Simulation summary

We ran DFT (r2SCAN) on a scandium substitutional on silicon in 4H-silicon carbide (at the 2a Wyckoff position with 4 C nearest neighbours, average distance 1.88 Å) and found that its shortest Sc–C bond length, q = 0 is 2.10 Å and its distance of the Sc atom from the lattice site, charge 0 is 0.14 Å.